First-principles data

Ga₃MgSr₂ (#69); r2SCAN; dip position in the reflection spectrum 460 nm; reflectivity at the dip wavelength 46 %
Zn₄AuTi (#191); r2SCAN (remark: metallic, and in good metals electrons carry most of the heat); κe (Wiedemann–Franz, 300 K) 32 W/m·K; ratio of bulk modulus to shear modulus 2.48; compressional wave velocity 4.40 km/s; transverse speed of sound 2.25 km/s; mean sound speed 2.52 km/s; Debye temperature θD 305 K; minimum lattice contribution to the thermal conductivity 0.81 W/m·K
Co3GaAl2 (P4/mmm); r2SCAN; interband ε2 at 0.5 eV 24; interband ε2 at 0.75 eV 22; interband ε2 at 1 eV 22; interband ε2 at 1.25 eV 22; interband ε2 at 1.5 eV 19; interband ε2 at 2 eV 20
C10H11NO2S (P-1); r²SCAN+rVV10; conduction-band effective mass 2.40 m_0
Ca₁₀As₆O₂₄Se (#147); r2SCAN; C11 128 GPa; C12 54.0 GPa; C13 56.4 GPa; C33 159 GPa; C44 40.1 GPa; C14 0.8 GPa
Lu(HSeO₃)(SeO₃)·2H₂O (#19); r²SCAN+rVV10; formation enthalpy -1.49 eV/atom
OsHo₂Ge₂ (#12); r2SCAN; bulk modulus B 114 GPa
VBiCa₂O₆ (#36); r2SCAN; average Bader charge of Ca 1.62 e; average Bader charge of Bi 1.90 e; average Bader charge of V 2.22 e; average Bader charge of O -1.23 e
CrAg₃Cl₈ (#21); r²SCAN+U+rVV10; Ag 4d contribution to N(EF) in states per eV per Ag atom 0.83; Cr 3d contribution to N(EF) in states per eV per Cr atom 0.12; Cl 3p contribution to N(EF) in states per eV per Cl atom 0.48
SiSb₂ (#55); r²SCAN+rVV10; number of 3p electrons per silicon atom in filled states 2.7; centroid of the occupied Si 3p PDOS (E_VBM = 0) -4.03 eV; number of 5s electrons per antimony atom in filled states 1.7; centroid of the occupied Sb 5s PDOS (E_VBM = 0) -9.19 eV; number of 5p electrons per antimony atom in filled states 3.2; centroid of the occupied Sb 5p PDOS (E_VBM = 0) -3.16 eV
TiRb₂Br₄F₂ (#139); r2SCAN; r2SCAN band gap without spin-orbit coupling 1.77 eV
BaAgGaF6 (P312); r2SCAN; ratio of bulk modulus to shear modulus 4.29; compressional wave velocity 3.94 km/s; transverse speed of sound 1.66 km/s; mean sound speed 1.88 km/s; Debye temperature θD 218 K; minimum lattice contribution to the thermal conductivity 0.61 W/m·K